First-principles data

formula; symmetry; case; method; result
BaCu2O3; Cmmm; -; HSE; electronic DOS in a window of about ±0.4 eV centered on the Fermi energy 0.238 states/eV per atom
S₄TeZn₅(100); I-4; 8.7 Å thick film; MACE-MPA-0 (machine-learned potential); surface energy γ 0.7 J m-2
Mo₇N₈Ti; P-6m2; antimony substituting for molybdenum (SbMo) (site 3 of 4), 14.3% Sb doping; BLYP; electronic DOS in a window of about ±0.4 eV centered on the Fermi energy 0.359 states/eV per atom
RuPt4NiGe4; Amm2; neutral Ge vacancy (next to 6 Pt and 1 Ru), 30-atom cell; optB88-vdW; electronic DOS in a window of about ±0.4 eV centered on the Fermi energy 0.520 states/eV per atom
Ca₃HfPd₄; P4/mmm; neutral carbon in an interstitial position (Cᵢ), simulation box of 32 atoms; HSE; electronic DOS in a window of about ±0.4 eV centered on the Fermi energy 0.381 states/eV per atom
NaTl3Br4; Cmmm; -; WC; "G_VRH 7.88 GPa; E_VRH 21.00 GPa; ν_VRH 0.332"
LaAuAsH; P3m1; -; GGA-PBEsol; "elastic tensor component C44 56.63 GPa; ν_VRH 0.269; longitudinal acoustic velocity (polycrystalline average) 4.029 km/s; shear sound speed (polycrystalline) 2.264 km/s; Θ_D (elastic) 285.9 K"
orthorhombic LaYO3; Pnma; (001) surface, 5.8 Å film; r2SCAN+D3(BJ)-ATM; ionization energy 5.4 eV
Cr₂Mo; P6₃/mmc; -; HSE; electronic DOS in a window of about ±0.4 eV centered on the Fermi energy 0.824 states/eV per atom
CoFeHfSi₂(100); I-4m2; 3.8 Å thick film; GGA-PBEsol; work function Φ 4.5 eV
Ge2ZrF8; C2/m; -; rVV10; softest optical mode frequency at q = 0 (negative if unstable) 63.27 cm⁻¹
CGe₉; R3m; aluminum substituting for germanium (AlGe) (site 8 of 9), substitution level 1/36; r²SCAN; electronic DOS in a window of about ±0.4 eV centered on the Fermi energy 0.100 states/eV per atom